Simulation summary

ZnCsI3 (Cmc2_1), pressurized to 3 GPa by LDA => theoretical lowest direct band-gap energy E_dir 2.647 eV
Al3GaP2As2 (Amm2), pressurized to 2 GPa by HSE => theoretical lowest direct band-gap energy E_dir 2.128 eV
TiHf2Se3S3 (P1), pressurized to 6 GPa by HSE06+D3(BJ) (remark: doubtful: the gap is so narrow that the bands may be crossed or inverted) => theoretical lowest direct band-gap energy E_dir 1.132 eV
IrNaTl2F6 (Fm-3m), using the K2NaIrF6 cell parameters by DD-r2SCANH => theoretical lowest direct band-gap energy E_dir 5.585 eV
Cu2BeSiS4 (I-42m), (100) biaxial strain, ε = +1% by r²SCAN => theoretical lowest direct band-gap energy E_dir 1.960 eV
Ga5PAs4 (I-4m2), ε_biax = +1.6% in the (001) plane, all other strains zero by r²SCAN => theoretical lowest direct band-gap energy E_dir 0.901 eV [lab value: GaP0.2As0.8 (alloy, F-43m): band gap = 1.67 eV (polycrystal, 1e+17 carriers per cm³, 300 K, direct, electroreflectance)]
chalcopyrite GaCuS2 by LDA => theoretical lowest direct band-gap energy E_dir 0.928 eV [lab value: band gap = 2.43 eV]
GaAl7N8 (Cmmm), +2% biaxial strain in the (001) plane by GGA-PBEsol => theoretical lowest direct band-gap energy E_dir 3.283 eV